First-principles data

DFT (r2SCAN) run on NaAgF6 [R-3, no. 148], neutral V_{F} defect, 32-atom cell finished: maximum change in position of a host atom = 0.666 Å
hybrid DFT (HSE06) run on Ir4CoRu4 [Imm2, no. 44] (remark: doubtful: it includes the strain energy of another functional's geometry) finished: ΔEf = 0.12 eV atom⁻¹
MS-PBEl run on Mo2VReTe8 [Pmm2], Br substituting for Te (next to 2 Mo and 1 Re), 12.5% Br (remark: doubtful) finished: net μ_spin per cell = 0.820 Bohr magnetons
PET-OMat-S (machine-learned potential) run on Sc2Co2Zn [Immm, no. 71], (100) surface plane, 7.9 Å film finished: specific surface energy = 1.49 J m⁻²
hybrid DFT (HSE06) run on Ba2MgAu3Zn4 [P-4m2, no. 115], Cd_{Mg} defect, 1 in 4 finished: density of states within about 0.4 eV of the Fermi energy = 0.450 states/eV per atom
DFT (PBEsol) run on Hg6SSe2Te3 [P1, no. 1], neutral V_{Te} defect (site 1 of 3), 36-atom cell, from the pure elements finished: E_form = 1.53 eV
DFT (r2SCAN) run on Hf2TiSi2 [P4/mbm, no. 127] finished: density of states within about 0.4 eV of the Fermi energy = 0.722 states/eV per atom, GH = 110.3 GPa, E_Hill = 267.2 GPa, C11 = 302.3 GPa, C12 = 69.65 GPa, C13 = 101.8 GPa
DFT (LDA) run on CaCo2Si2N [I4/mmm, no. 139], O_{N} defect, 1 in 5 (remark: doubtful: it includes the strain energy of another functional's geometry) finished: energy of substitution = -2.22 eV